triclinic ScSeTe (#1) was studied in AM05 (remark: doubtful: it includes the strain energy of another functional's geometry), where its alloy formation enthalpy from the Immm parent compounds ScTe2 and ScSe2 equals 24.40 meV/atom.